gas-phase reaction AuMe3(OH2) → AuMe3 + H2O by CCSD(T)//PBE0-D3(BJ) -> bond dissociation energy at 298 K (as an enthalpy) 59.8 kJ/mol
gas-phase ligand exchange Cu(hfac)(vtms) + AlH3 → CuH(vtms) + AlH2(hfac), hfac: hexafluoroacetylacetonate, vtms: vinyltrimethylsilane, SiC5H12 by ωB97X-D3(BJ) -> 298 K reaction entropy at 1 bar 30.1 J/(mol K), ΣZPE(products) − ΣZPE(reactants) 5.6 kJ/mol